DFT results

Q: What does r2SCAN ΔSCF on r2SCAN+rVV10 geometries give for a Si atom (bonded to H and 3 C, and to Hf of the surface) of intact adsorbed SiHMe3 on clean m-HfO2(001) (θ = 0.95 nm⁻²) (remark: its lab check passed, but had no case like this; the surface is metastable, as it has a lower form; at best metastable, as a reacted form is lower)?
A: The BE(Si 2p3/2) relative to E_vac of the surface prior to adsorption (single-line experimental calibration) is 106.37 eV.

Task: estimate the r2SCAN ΔSCF on r2SCAN+rVV10 geometries result for an O atom (in C2H6O2Sb; bonded to C and Sb; accepting an H bond from O) of the adsorbed product of the step O-Sb(OEt)2* + H2O → O-Sb(OH)(OEt)* + EtOH (earlier: Sb(OEt)3 binds at O-H and loses OEt as EtOH) on α-cristobalite SiO2(101) with 4.9 single silanols per nm² (coverage 0.61 per nm²) (remark: its lab check passed, but had no case like this; the product may have lower forms).
Answer: initial-state component of the O 1s binding energy shift with respect to the substrate line 0.32 eV